β-BiFeO3 (Pnma) by r2SCAN+U+rVV10 → smallest principal effective mass of holes 1.21 m_0, hole effective mass in the heaviest direction 4.25 m_0, energy separation between the VBM and the opposite-spin valence band edge 0.00 eV, vertical energy spacing from the valence band edge to the next band below 0.17 eV
CaCdSe2 (P-4m2) by r2SCAN+rVV10 → smallest principal effective mass of holes 2.54 m_0, hole effective mass in the heaviest direction 5.40 m_0, energy separation between the VBM and the opposite-spin valence band edge 0.00 eV, vertical energy spacing from the valence band edge to the next band below 0.00 eV
Cu2MgSnSe4 (I-4) by r2SCAN+rVV10 → smallest principal effective mass of holes 0.89 m_0, hole effective mass in the heaviest direction 0.89 m_0, energy separation between the VBM and the opposite-spin valence band edge 0.00 eV, vertical energy spacing from the valence band edge to the next band below 0.03 eV
spinel MgSc2Se4 by r2SCAN+rVV10 → smallest principal effective mass of holes 0.83 m_0, hole effective mass in the heaviest direction 0.83 m_0, energy separation between the VBM and the opposite-spin valence band edge 0.00 eV, vertical energy spacing from the valence band edge to the next band below 0.00 eV
Ag2Al2SeS3 (C2) by r2SCAN+rVV10 → smallest principal effective mass of holes 1.43 m_0, hole effective mass in the heaviest direction 2.35 m_0, energy separation between the VBM and the opposite-spin valence band edge 0.00 eV, vertical energy spacing from the valence band edge to the next band below 0.46 eV
Cd4BeSe5 (I-4) by r2SCAN+rVV10 → smallest principal effective mass of holes 0.79 m_0, hole effective mass in the heaviest direction 0.86 m_0, energy separation between the VBM and the opposite-spin valence band edge 0.00 eV, vertical energy spacing from the valence band edge to the next band below 0.00 eV
alpha-MnMoO4 by r2SCAN+U+rVV10 → smallest principal effective mass of holes 2.67 m_0, energy separation between the VBM and the opposite-spin valence band edge 0.00 eV, vertical energy spacing from the valence band edge to the next band below 0.15 eV
CaGeSe2 (R-3m) by r2SCAN+rVV10 → smallest principal effective mass of holes 0.50 m_0, hole effective mass in the heaviest direction 0.52 m_0, energy separation between the VBM and the opposite-spin valence band edge 0.00 eV, vertical energy spacing from the valence band edge to the next band below 1.13 eV